Ti2PbC (P63/mmc), relaxed using the r2SCAN functional
functional: HSE06 hybrid DFT
mean Fermi velocity: 6.35 ×10⁵ m/s

α-quartz SiO2 (P3221), interstitial Pd, with the pure elements as reservoirs
functional: HSE06 hybrid DFT
remark: a lower state may be missing; a hybrid suits this metal reservoir poorly; not checked against measurements
formation energy with Fermi level in mid gap: 3.20 eV
most stable charge with Fermi level in mid gap: 1 e
formation energy with Fermi level at valence band top (charge +2): -1.71 eV
formation energy with Fermi level at valence band top (charge +1): -0.71 eV
formation energy with Fermi level at valence band top (charge 0): 3.63 eV
formation energy with Fermi level at valence band top (charge -1): 10.46 eV